Computed values

1. cubic NbC(100) on top of tetragonal CsAuCl₃(001): r²SCAN+rVV10 with HSE06 band edges (remark: this method failed a lab check: a barrier's change between two metals on one substrate) Schottky barrier Φn -0.01 eV, Schottky barrier Φp 0.85 eV
2. In₀.₀₆₂₅Ga₀.₉₃₇₅As/In₀.₄₃₇₅Ga₀.₅₆₂₅As₀.₂₅P₀.₇₅ heterojunction on AlAs₀.₉₃₇₅Sb₀.₀₆₂₅(110): HSE06+SOC conduction band lineup (In₀.₄₃₇₅Ga₀.₅₆₂₅As₀.₂₅P₀.₇₅ measured from In₀.₀₆₂₅Ga₀.₉₃₇₅As) 0.150 eV, valence band lineup (In₀.₀₆₂₅Ga₀.₉₃₇₅As measured from In₀.₄₃₇₅Ga₀.₅₆₂₅As₀.₂₅P₀.₇₅) 0.329 eV, calculated Eg(In₀.₀₆₂₅Ga₀.₉₃₇₅As) 1.118 eV, calculated Eg(In₀.₄₃₇₅Ga₀.₅₆₂₅As₀.₂₅P₀.₇₅) 1.596 eV
3. K₀.₅Ag₀.₅Nb₀.₇₅Sb₀.₂₅O₃/NaNb₀.₅Sb₀.₅O₃ heterojunction on K₀.₅Ag₀.₅Nb₀.₇₅Sb₀.₂₅O₃(001): a dielectric-dependent hybrid+SOC valence band lineup (K₀.₅Ag₀.₅Nb₀.₇₅Sb₀.₂₅O₃ measured from NaNb₀.₅Sb₀.₅O₃) 0.525 eV, calculated Eg(K₀.₅Ag₀.₅Nb₀.₇₅Sb₀.₂₅O₃) 2.969 eV, calculated Eg(NaNb₀.₅Sb₀.₅O₃) 4.363 eV
4. Fm-3m Cu(110) on R-3m HgIn(01-12): r²SCAN+rVV10 W_sep 2.26 J m⁻², shortest film–substrate distance 2.67 Å, work function of Cu minus that of HgIn 0.53 eV